Simulation summary

Compound, Space group, Case, Method, Remark, Result
amorphous InGaZnO4 (cooled at 270 K/ps), -, "O atom (neighbours Ga at 1.84 Å (which has 4 O), Zn at 1.97 Å (4 O), In at 2.08 Å (3 O); 2.93 Å from the defect) at an O vacancy holding one H (charge -1; as H on metal; the missing O was bonded to 1 In and 3 Zn; nearest metals In at 1.6 Å, In at 1.8 Å, Zn at 2.0 Å, Zn at 3.6 Å and In at 3.9 Å)", r2SCAN ΔSCF, "not checked against measurements; a learned potential made the glass; metals trap two of the electrons, and in HSE06 such forms are almost never as stable as charge +1; includes a lasting rearrangement of the glass; without the cell's charged background, about 0.2 eV higher per unit of positive charge", core-level O 1s binding-energy shift (relative to its element's mean in the defect-free film) 0.64 eV
bixbyite In2O3, Ia-3, "Cu on In's site, charge +1, spin 3/2, on the In site with 6 O at a mean 2.18 Å, about C1 symmetry, nucleus: O with 1 Cu at 2.07 Å and 3 In at 2.18 to 2.26 Å, 2.07 Å from the atom with the most spin", hybrid DFT (HSE06), the ground state is unsure, isotropic ¹⁷O hyperfine coupling a -17.3 MHz; axial ¹⁷O hyperfine coupling b (A∥ = a + 2b) -8.16 MHz; quadrupole coupling eQVzz/h of ¹⁷O 3.86 MHz; field-gradient asymmetry η 0.47; net spin on the atom (in its Voronoi cell) 0.225 electrons; net s spin on the atom (in its PAW sphere) 0.008 electrons